Calculated properties

* Al1 Na1 Se2 (I4/mcm, tetragonal): HSE06 magnetic moment 0.00 μB per atom
* Al2 Ir3 Th1 (P6/mmm, hexagonal): PBE formation energy -0.89 eV per atom